Calculated properties

When Sc2MgIn2 (P4/mbm) is calculated with r²SCAN, the ρλ along the worst axis is 23.3 ×10⁻¹⁶ Ω m².

We ran r2SCAN+rVV10 on monoclinic ordered Ba<sub>1.5</sub>Sr<sub>0.5</sub>LaTe<sub>3</sub> (C2/m) and found that its ρλ along the worst axis is 36.8 ×10⁻¹⁶ Ω m².

When monoclinic MnRhIr<sub>4</sub> (C2/m) is calculated with r²SCAN, the ρλ along the worst axis is 14.8 ×10⁻¹⁶ Ω m².

We ran r²SCAN on hexagonal Y<sub>3</sub>Mg<sub>3</sub>RhAu<sub>2</sub> (P-62m) and found that its ρλ along the worst axis is 23.4 ×10⁻¹⁶ Ω m².

We ran r²SCAN on orthorhombic ScHfCu<sub>6</sub> (Pmm2) and found that its ρλ along the worst axis is 17.5 ×10⁻¹⁶ Ω m².

When hexagonal Zr<sub>6</sub>AlSn<sub>2</sub> (P-62m) is calculated with r²SCAN, the ρλ along the worst axis is 48.1 ×10⁻¹⁶ Ω m².

We ran r²SCAN on tetragonal La<sub>2</sub>Cu<sub>4</sub>AuGa<sub>3</sub> (P-4m2) and found that its ρλ along the worst axis is 23.4 ×10⁻¹⁶ Ω m².

When hexagonal Nb<sub>7</sub>Fe<sub>6</sub>B<sub>8</sub> (P6/m) is calculated with r²SCAN, the ρλ along the worst axis is 55.2 ×10⁻¹⁶ Ω m².

When Ca4InGa3 (Pmm2) is calculated with r²SCAN, the ρλ along the worst axis is 55.5 ×10⁻¹⁶ Ω m².

We ran r2SCAN+rVV10 on monoclinic CoPd<sub>5</sub>Se<sub>12</sub> (C2/m) and found that its ρλ along the worst axis is 66.8 ×10⁻¹⁶ Ω m².

We ran r²SCAN on hexagonal LaPdAuSn (P6<sub>3</sub>mc) and found that its ρλ along the worst axis is 17.1 ×10⁻¹⁶ Ω m².

When orthorhombic Ag<sub>7</sub>AuF<sub>12</sub> (Immm) is calculated with r²SCAN, the ρλ along the worst axis is 224 ×10⁻¹⁶ Ω m² and the transport spin polarisation is 91 %.

When SnP3 (R-3m) is calculated with r²SCAN, the ρλ along the worst axis is 34.0 ×10⁻¹⁶ Ω m².

We ran r²SCAN on orthorhombic Ho<sub>2</sub>Au (Pnma) and found that its ρλ along the worst axis is 28.5 ×10⁻¹⁶ Ω m².

We ran r²SCAN on tetragonal BaAu<sub>2</sub>Zn<sub>9</sub> (I4<sub>1</sub>/amd) and found that its ρλ along the worst axis is 32.8 ×10⁻¹⁶ Ω m².

When tetragonal TiNb<sub>4</sub>Zn (P4/mmm) is calculated with r²SCAN, the ρλ along the worst axis is 15.5 ×10⁻¹⁶ Ω m².

When hexagonal La<sub>6</sub>PdZn<sub>2</sub> (P-62m) is calculated with r²SCAN, the ρλ along the worst axis is 35.0 ×10⁻¹⁶ Ω m² and the transport spin polarisation is 9 %.

We ran r²SCAN on hexagonal La<sub>2</sub>Zn<sub>6</sub>Si<sub>3</sub> (P-62m) and found that its ρλ along the worst axis is 127 ×10⁻¹⁶ Ω m².

We ran r²SCAN on Mg3Ni7B2 (R-3m) and found that its ρλ along the worst axis is 20.7 ×10⁻¹⁶ Ω m².

When LaSc5 (Cm) is calculated with r²SCAN, the ρλ along the worst axis is 52.6 ×10⁻¹⁶ Ω m².

We ran r²SCAN on orthorhombic Ba<sub>3</sub>In<sub>4</sub> (Immm) and found that its ρλ along the worst axis is 481 ×10⁻¹⁶ Ω m².

When tetragonal Sr<sub>2</sub>Ag<sub>4</sub>SnBi<sub>3</sub> (P-4m2) is calculated with r2SCAN+rVV10, the ρλ along the worst axis is 86.3 ×10⁻¹⁶ Ω m².

We ran r²SCAN on La3ZnAl (Cmcm) and found that its ρλ along the worst axis is 48.7 ×10⁻¹⁶ Ω m² and its transport spin polarisation is 16 %.

When tetragonal Ti<sub>2</sub>VCo (P4/mmm) is calculated with r²SCAN, the ρλ along the worst axis is 35.9 ×10⁻¹⁶ Ω m².